{"compound": "Rb2TiF6", "space_group": "Fm-3m", "method": "PET-MAD-S 1.6 (machine-learned potential)", "formation energy from the elements [eV/atom]": -3.6}
{"compound": "Cu2ZnICl3", "space_group": "Cm, #8", "method": "DFT-r2SCAN", "formation energy from the elements [eV/atom]": -0.8}
{"compound": "In2Ge2ScGaSe6", "space_group": "C2, #5", "method": "PET-MAD-S 1.6 (machine-learned potential)", "formation energy from the elements [eV/atom]": -0.6}
{"compound": "Ga3P2As", "space_group": "Pmn2_1, #31", "method": "PET-OMAD-S (machine-learned potential)", "formation energy from the elements [eV/atom]": -0.4}
{"compound": "Co3GeAl2", "space_group": "P4/mmm, #123", "method": "DFT-PBEsol", "formation energy from the elements [eV/atom]": -0.5}
{"compound": "Hf2Al", "space_group": "I4/mmm, #139", "method": "revTPSS", "formation energy from the elements [eV/atom]": -0.3}
{"compound": "Zr3Bi2", "space_group": "R-3m", "method": "DFT (LDA)", "formation energy from the elements [eV/atom]": -0.3}
{"compound": "Ti3Co2Ga3", "space_group": "P-62m, #189", "method": "r²SCAN+rVV10", "formation energy from the elements [eV/atom]": -0.5}
{"compound": "LaInS2", "space_group": "R-3m, #166", "method": "DFT-HSE06", "formation energy from the elements [eV/atom]": -1.6}
{"compound": "SrCdZn", "space_group": "P4/nmm, #129", "method": "PET-OMat-S (machine-learned potential)", "remark": "doubtful: it relaxed to a cell whose proportions differ from the given one's by over 8%", "formation energy from the elements [eV/atom]": -0.3}
{"compound": "Au2AgSn", "space_group": "P4/mmm, #123", "method": "DFT-PBEsol", "formation energy from the elements [eV/atom]": -0.1}
{"compound": "Mg3SSe2", "space_group": "Immm, #71", "method": "r²SCAN-L", "formation energy from the elements [eV/atom]": -1.4}
{"compound": "MoSi2-type Au2Al", "method": "DFT-HSE06", "formation energy from the elements [eV/atom]": -0.3, "experiment": "Au2Al (phase not stated): formation enthalpy -25 kcal/mol (298 K)"}
{"compound": "AuInSn", "space_group": "P4/nmm, #129", "method": "PET-OMAD-S (machine-learned potential)", "formation energy from the elements [eV/atom]": -0.1}
{"compound": "VTaCSe2", "space_group": "P3m1, #156", "method": "vdW-DF-C09", "formation energy from the elements [eV/atom]": -0.8}
{"compound": "TaNbZn", "space_group": "P4/nmm, #129", "method": "DFT-r2SCAN", "formation energy from the elements [eV/atom]": 0.1}
{"compound": "SrCaZn", "space_group": "P4/nmm", "method": "r²SCAN+D3(BJ)", "formation energy from the elements [eV/atom]": -0.1}
{"compound": "Rb2LaBiS4", "space_group": "P2/m", "method": "r²SCAN+D4", "formation energy from the elements [eV/atom]": -1.6}
{"compound": "Mg4AlSn", "space_group": "P4/mmm", "method": "DFT (LDA)", "remark": "doubtful: it includes the strain energy of another functional's geometry", "formation energy from the elements [eV/atom]": 0.0}
{"compound": "YScCS", "space_group": "P6_3mc, #186", "method": "DFT-PBEsol", "formation energy from the elements [eV/atom]": -1.3}
{"compound": "Mg2Ti2Pd", "space_group": "I4/mmm", "method": "DFT-HSE06", "formation energy from the elements [eV/atom]": -0.1}
{"compound": "ZrV2TaN4", "space_group": "P2/m, #10", "method": "r²SCAN+rVV10", "remark": "doubtful: it includes the strain energy of another functional's geometry", "formation energy from the elements [eV/atom]": -1.4}
{"compound": "Pd4CuSi3", "space_group": "P4/mmm, #123", "method": "PET-MAD-S 1.6 (machine-learned potential)", "formation energy from the elements [eV/atom]": -0.3}
{"compound": "PbCd4TeSe4", "space_group": "Cm, #8", "method": "DFT (LDA)", "formation energy from the elements [eV/atom]": -0.4}
{"compound": "LiCuAl2Se4", "space_group": "I-4, #82", "method": "DFT-PBEsol", "formation energy from the elements [eV/atom]": -0.8}
{"compound": "SrRuRhP2", "space_group": "I-4m2, #119", "method": "DFT-r2SCAN", "formation energy from the elements [eV/atom]": -1.1}
{"compound": "AgCuS (copper silver sulfide)", "space_group": "P6_3/mmc, #194", "method": "DFT-HSE06", "formation energy from the elements [eV/atom]": -0.2}
{"compound": "Mg3S2Se", "space_group": "R3m, #160", "method": "DFT-HSE06", "remark": "doubtful: it includes the strain energy of another functional's geometry", "formation energy from the elements [eV/atom]": -1.5}
{"compound": "Sn2V2CGe3", "space_group": "Pmm2, #25", "method": "PET-OMat-S (machine-learned potential)", "formation energy from the elements [eV/atom]": 0.5}
{"compound": "Ca4BiSeSI", "space_group": "I-4m2, #119", "method": "PET-OMAD-S (machine-learned potential)", "formation energy from the elements [eV/atom]": -1.6}
{"compound": "ZrRh2Li", "space_group": "P4/mmm, #123", "method": "RPA@r²SCAN", "formation energy from the elements [eV/atom]": -0.6}
{"compound": "Mg4ZnCdSe6", "space_group": "P1, #1", "method": "DFT-r2SCAN", "formation energy from the elements [eV/atom]": -1.2}